{"formula": "alpha-quartz SiO2", "sg": "P3221", "case": "Zr atom occupying a Si lattice site neighboring Li at an interstitial site, spin magnetic moments of 1 and 0 μB in charge states 0 and -1, respectively", "xc": "DFT (r2SCAN)", "remark": "such energies were too low in their lab check", "vertical photoionisation energy for electron release from charge state -1 [eV]": 4.54, "vertical emission energy for radiative capture of a hole by the defect in charge state -1 [eV]": 2.07}